| Crystal | Case | Theory | Remark | E$_{B}$(Al 2p3/2) − E$_{B}$(substrate Al 2p3/2) [eV] |
|---|---|---|---|---|
| bare α-Al2O3(0001) | surface Al atom (bonded to H and 3 O; 0.5 Å above the adsorbate-free surface's top heavy atom) beside the adsorbed product of the step SiH3* → SiH2* + H* (earlier: SiH3(NiPr2) dissociates at its bond to NiPr2), coverage 0.73 per nm² | PBEsol ΔSCF on r2SCAN+rVV10 geometries | its lab check passed, but had no case like this; the product may have lower forms | -1.12 |